| Compound | Symmetry | Case | Theory | Remark | Energy of substitution [eV] |
|---|---|---|---|---|---|
| MgHg3S4 | P-43m, #215 | Mg-site Au (AuMg), 1/4 substitution | PBEsol+D3(BJ) | doubtful: it includes the strain energy of another functional's geometry | 3.75 |
| LaFeSn3 | I4mm, #107 | Fe-site Ni (NiFe), 1/5 substitution | LDA | doubtful: it includes the strain energy of another functional's geometry | -0.63 |
| Cr23C6 | Fm-3m, #225 | Cr-site Fe (FeCr) (12-fold site), 1/23 substitution | r2SCAN+rVV10 | - | -0.37 |
| Pb7S2Se3Te2 | P-1 | I substituting for Se (site 1 of 2), 1 in 6 | PBEsol | - | 0.33 |
| VNi | Pnma, #62 | vanadium-site Ta (Ta_V) (10-fold site), 1/16 substitution | r2SCAN+SOC | doubtful: it includes the strain energy of another functional's geometry | -0.07 |
| Zr3O | R-3c | Co substituting for Zr, 1 in 24 | PBEsol | - | 2.10 |
| CrGaSe3 | Cc, #9 | Cr-site Pb (PbCr), 1/6 substitution | rVV10 | - | 0.90 |
| Sr2Pt3AgGe4 | C222, #21 | Ge-site Si (SiGe) (site 3 of 3), 1/12 substitution | PBEsol | - | -0.24 |